Calculated properties

(110) orthorhombic Mg₄La₂PtAg surface (space group Amm2), 9.7 Å thick film by r2SCAN+D3(BJ) => electronic density of states near the Fermi level (within about 0.2 eV) 0.708 states/eV per atom
tetragonal SrAgSi (space group I-4m2), Au substitutional on Ag, substituted fraction x = 1/10 by HSE06 hybrid DFT => electronic density of states near the Fermi level (within about 0.4 eV) 0.458 states/eV per atom